trigonal Ca₂H₃Br (P3̄m1)
functional: DFT-r2SCAN
1s orbital population per H atom (occupied states): 1.7
occupied H 1s band center relative to the valence band maximum: -3.71 eV
4p orbital population per Br atom (occupied states): 5.7
occupied Br 4p band center relative to the valence band maximum: -5.07 eV